According to r2SCAN, the point defect Mg_In (site 2 of 3) in CoIn6 (space group P4/mmm, #123) (1 out of 24) has a density of states within about 0.4 eV of the Fermi level of 0.566 states/eV per atom.